DFT results

Compound & Space group & Case & Functional & Remark & Electron affinity [eV] & experiment \\
\hline
trirutile CoTa$_{2}$O$_{6}$(001) surface & - & film 9.0 angstroms in thickness & r2SCAN & - & 5.02 & - \\
SnPbSTe & R3m & (11-20) surface, 4.4 Å film & r2SCAN & - & 3.35 & - \\
3R-MoSSe & - & two-dimensional crystal, 1L nanosheet & r2SCAN+rVV10 & doubtful & 3.84 & - \\
AlSb(110) surface & - & film 11.0 angstroms in thickness & PBEsol+D3 & - & 4.20 & electron affinity = 3.65 eV (single crystal, (110) face, photoelectric threshold minus gap) \\
InAlP2 & R3m & (11-20) surface, 9.9 Å film & r2SCAN+rVV10 & - & 4.30 & - \\
In$_{2}$Al$_{3}$As$_{5}$(11$\bar{2}$0) surface & R3m & film 6.2 angstroms in thickness & PBEsol & - & 4.89 & - \\
AgBiS(010) surface & Pnma & film 6.6 angstroms in thickness & PBE & - & 4.30 & - \\
Sc$_{2}$S$_{3}$(010) surface & C2/m & film 10.9 angstroms in thickness & r2SCAN+rVV10 & - & 4.07 & - \\
As$_{4}$P$_{3}$Br$_{3}$ & Cm & two-dimensional crystal, layer count 2 & PBEsol+D3 & doubtful & 4.36 & - \\
1T-SnSSe & - & two-dimensional crystal, layer count 3 & HSEsol & doubtful & 4.97 & - \\
Ba$_{2}$ScTaS$_{6}$(11$\bar{2}$0) surface & R$\bar{3}$ & film 3.5 angstroms in thickness & WC & - & 5.22 & - \\
Ge2STe & Cm & (010) surface, 4.0 Å film & PBE & - & 3.95 & - \\